Calculated properties

We ran B3LYP-D4/C-PCM on the OH⁻ cleavage TS of the Cd-S bond of the CdS cluster model Cd(OH)(H2O)2-SH in aqueous solution (3 further explicit waters, etchant at 1 mol/L, hydrolysis; at this point: Cd-O forms and Cd-S breaks) and found that its length of the Cd–S bond to the leaving group is 3.446 angstrom, its imaginary frequency magnitude is 74 cm⁻¹, its forming Cd–O bond distance is 2.380 angstrom and its entering group–reaction centre–leaving group angle is 62 degrees.